Sn2SiGeO8 (space group Imm2) by DFT (PBEsol) (remark: doubtful: the cell and its end members may not have kept one structure) → excess enthalpy over a mechanical mixture of I41md SnGeO4 and I41md SnSiO4 2.364 meV per atom